{"compound": "IrCu₈", "space_group": "I4/mmm, no. 139", "system": "-1.5% [110] uniaxial strain", "method": "PET-MAD-S 1.6 (machine-learned potential)", "lowest optical-branch frequency at the BZ center (negative for an imaginary mode) [cm^-1]": 118.8}
{"compound": "ZrTiGe₂O₈", "space_group": "Immm, no. 71", "system": "under 2.5 GPa", "method": "r2SCAN", "lowest optical-branch frequency at the BZ center (negative for an imaginary mode) [cm^-1]": 64.62}
{"compound": "TaRu₅", "space_group": "P-62m, no. 189", "method": "r2SCAN", "lowest optical-branch frequency at the BZ center (negative for an imaginary mode) [cm^-1]": 131.9}
{"compound": "Au₂SnCuIn₂", "space_group": "P-4m2, no. 115", "method": "HSE06", "lowest optical-branch frequency at the BZ center (negative for an imaginary mode) [cm^-1]": 34.02}
{"compound": "Co₄Ga₃Ge", "space_group": "P4/mmm, no. 123", "system": "-0.5% [110] uniaxial strain", "method": "r2SCAN", "lowest optical-branch frequency at the BZ center (negative for an imaginary mode) [cm^-1]": 69.69}
{"compound": "alpha-SnSe", "space_group": "Pnma", "system": "-1.6% uniaxial strain along [100]", "method": "r²SCAN+rVV10", "lowest optical-branch frequency at the BZ center (negative for an imaginary mode) [cm^-1]": 36.47}
{"compound": "Ca₃GeF₂", "space_group": "Cmcm, no. 63", "system": "constrained to the Ca₃SnF₂ lattice", "method": "r2SCAN", "lowest optical-branch frequency at the BZ center (negative for an imaginary mode) [cm^-1]": 54.20}
{"compound": "K₄SnGeSe₂Te₂", "space_group": "Pm, no. 6", "method": "PET-OMat-S+D3(BJ) (machine-learned potential)", "lowest optical-branch frequency at the BZ center (negative for an imaginary mode) [cm^-1]": 40.76}
{"compound": "Hf₂WAl₃", "space_group": "R-3m, no. 166", "system": "+1.5% [0001] uniaxial strain", "method": "r2SCAN", "lowest optical-branch frequency at the BZ center (negative for an imaginary mode) [cm^-1]": 106.0}
{"compound": "Ta₃NbRh₄", "space_group": "I4/mmm, no. 139", "method": "PBEsol", "lowest optical-branch frequency at the BZ center (negative for an imaginary mode) [cm^-1]": 73.61}
{"compound": "Sc₂InAlN₄", "space_group": "Pm, no. 6", "method": "r2SCAN", "lowest optical-branch frequency at the BZ center (negative for an imaginary mode) [cm^-1]": 118.6, "direction-averaged optical dielectric constant": 5.880, "directionally averaged long-wavelength refractive index": 2.425}
{"compound": "Mg₆AgGa", "space_group": "I4/mmm, no. 139", "method": "SevenNet-0 (machine-learned potential)", "lowest optical-branch frequency at the BZ center (negative for an imaginary mode) [cm^-1]": 39.29}